Simulation summary

PBEsol ΔSCF on r2SCAN geometries gives the complex formed by a C-for-As substitution and H at an interstitial site ($\mathrm{C_{As}}$–$\mathrm{H_{i}}$) in zinc-blende AlAs (charge 0, atom: Al with 1 C at 2.02 Å and 3 As at 2.48 to 2.53 Å, 2.0 Å from the defect) (remark: such values missed their lab check, which had only other elements; one k-point can split like atoms by about 0.3 eV) an Al 2p binding energy shift with respect to the pristine bulk of -0.06 eV.